Simulation summary

| Formula | Space group | Case | Functional | Remark | Result |
|---|---|---|---|---|---|
| Cr<sub>3</sub>C<sub>2</sub> (chromium carbide) | Cmcm, No. 63 | Co<sub>Cr</sub> (site 1 of 2), 1/18 substitution | DFT-r2SCAN | - | electronic density of states near the Fermi level (within about 0.4 eV) 0.741 states/eV per atom |
| Ca3PdAl3Ge2 | P-62m | - | MACE-MPA-0 (machine-learned potential) | - | E<sub>form</sub> -0.64 eV/atom |
| Sc<sub>4</sub>Ni<sub>4</sub>Ga<sub>3</sub>Si (scandium nickel gallium silicide) | P2/m, No. 10 | - | PET-OMat-S (machine-learned potential) | - | Voigt–Reuss–Hill shear modulus 64.05 GPa; aggregate Young's modulus Y (VRH) 161.4 GPa; highest Γ-point phonon frequency of the simulation cell 359.3 1/cm; mixing energy relative to ScNiGa and ScNiSi in the Imma structure 0.961 meV per atom; Poisson's ratio (Hill) 0.260; longitudinal wave velocity of the polycrystalline aggregate 5.748 km/s |
| intermetallic Sc<sub>5</sub>RuAl<sub>4</sub> | P4/mmm, No. 123 | - | DFT-PBEsol | - | electronic density of states near the Fermi level (within about 0.2 eV) 0.386 states/eV per atom; Voigt–Reuss–Hill shear modulus 53.11 GPa; aggregate Young's modulus Y (VRH) 134.2 GPa; elastic tensor component C<sub>11</sub> 144.7 GPa; elastic tensor component C<sub>12</sub> 72.00 GPa; elastic tensor component C<sub>13</sub> 80.58 GPa |
| Ba3RuN3 | P63/m | (0001) surface, 10.9 Å film | DFT (LDA) | doubtful: it includes the strain energy of another functional's geometry | E<sub>surf</sub> 0.75 J/m2 |
| ZnWO<sub>4</sub> (zinc tungsten oxide) | P2<sub>1</sub>/c, No. 14 | (001) surface, 10.3-Å-thick slab | DFT-r2SCAN | - | ionization potential 7.56 eV |
| intermetallic ScAu<sub>3</sub> | Pmmn, No. 59 | (001) surface, 10.0-Å-thick slab | TM | - | E<sub>surf</sub> 1.40 J/m2 |
| intermetallic AuAg<sub>2</sub>In | P-3m1, No. 164 | neutral In<sub>Au</sub>, cell size N<sub>atoms</sub> = 36 | DFT-r2SCAN | doubtful | electronic density of states near the Fermi level (within about 0.4 eV) 0.309 states/eV per atom |
| MgMnBi<sub>2</sub>S<sub>4</sub>Cl<sub>2</sub> | C2/m, No. 12 | (010) surface, 7.7-Å-thick slab | r²SCAN+rVV10 | not the ground state | magnetic moment per atom 0.50 Bohr magnetons per atom |
| Sc<sub>3</sub>Pt<sub>3</sub>CuGe<sub>2</sub> (scandium platinum copper germanide) | P31m, No. 157 | Zr<sub>Sc</sub>, 1/9 substitution | DFT-r2SCAN | - | cell parameter a 6.607 Å; unit-cell parameter c 3.964 Å; average distance from the dopant site to its 11 nearest neighbors 2.934 Å; relative change in volume per atom 0.123 % |
| KAcSeTe | R3m | neutral Se-on-Te antisite, 28-atom cell, from the pure elements | DFT-PBEsol | - | E<sub>form</sub> -0.64 eV |
| VCuGa2 | P4/mmm | Pd substituting for Cu, 1 in 8 | DFT-HSE06 | - | substitution energy -0.71 eV |
| BaCuGe<sub>3</sub> (barium copper germanide) | - | (100) surface slab, slab thickness of about 9 Å, surface indexed in the ordered cell | DFT (LDA) | - | E<sub>vac</sub> − E<sub>F</sub> 3.82 eV |
| Mn5Si3-type Ti<sub>5</sub>Si<sub>3</sub> | - | Bi<sub>Si</sub>, 1/18 substitution | MGGAC | - | electronic density of states near the Fermi level (within about 0.4 eV) 0.655 states/eV per atom |
| SrYCuSe<sub>3</sub> (strontium yttrium copper selenide) | Cmcm, No. 63 | - | DFT (LDA) | doubtful: it includes the strain energy of another functional's geometry | E<sub>form</sub> -1.59 eV/atom |
| CdZn<sub>4</sub>SSe<sub>4</sub> | I-4m2, No. 119 | (100) surface, 8.0-Å-thick slab | DFT-PBEsol | - | conduction band minimum below the vacuum level 3.95 eV |
| intermetallic Ti<sub>3</sub>MoRu<sub>2</sub> | P4/mmm, No. 123 | Au<sub>Ru</sub>, 1/8 substitution | DFT-HSE06 | - | substitution energy 1.18 eV |
| intermetallic Mg<sub>2</sub>MoPd<sub>9</sub> | P4/mmm, No. 123 | neutral V<sub>Pd</sub> (site 3 of 4), 48-atom supercell, referenced to the pure elements | MACE-MPA-0 (machine-learned potential) | - | E<sub>form</sub> 1.38 eV |
| Mg<sub>2</sub>Rh<sub>5</sub>CoB<sub>2</sub> (magnesium rhodium cobalt boride) | P4/mbm, No. 127 | neutral V<sub>Co</sub>, 40-atom supercell, referenced to the pure elements | DFT-PBEsol | - | E<sub>form</sub> 1.09 eV |
| Sr2Pd | Pnma | - | DFT (LDA) | - | electronic density of states near the Fermi level (within about 0.4 eV) 0.516 states/eV per atom |
| Mg<sub>3</sub>Cd<sub>3</sub>La<sub>8</sub>Ge<sub>2</sub> (magnesium cadmium lanthanum germanide) | I4/mmm, No. 139 | - | PET-OMAD-S (machine-learned potential) | - | Voigt–Reuss–Hill shear modulus 12.47 GPa; aggregate Young's modulus Y (VRH) 34.18 GPa; highest Γ-point phonon frequency of the simulation cell 189.1 1/cm; mixing energy relative to Mg<sub>3</sub>La<sub>4</sub>Ge and Cd<sub>3</sub>La<sub>4</sub>Ge in the P4/mmm structure -4.359 meV per atom; Poisson's ratio (Hill) 0.371; longitudinal wave velocity of the polycrystalline aggregate 3.143 km/s |
| Sc<sub>2</sub>TaNbO<sub>8</sub> (scandium tantalum niobium oxide) | I-4, No. 82 | - | DFT-r2SCAN | doubtful: it includes the strain energy of another functional's geometry | mixing energy relative to ScNbO<sub>4</sub> and ScTaO<sub>4</sub> in the I41/a structure 0.179 meV per atom |
| intermetallic Y<sub>4</sub>ScAg<sub>5</sub> | P4/mmm, No. 123 | (110) surface, 7.4-Å-thick slab | DFT-r2SCAN | - | electronic density of states near the Fermi level (within about 0.2 eV) 0.901 states/eV per atom |
| intermetallic BaRhAl<sub>6</sub> | P4/mmm, No. 123 | neutral V<sub>Ba</sub>, cell size N<sub>atoms</sub> = 32 | DFT-PBEsol | - | electronic density of states near the Fermi level (within about 0.4 eV) 0.425 states/eV per atom |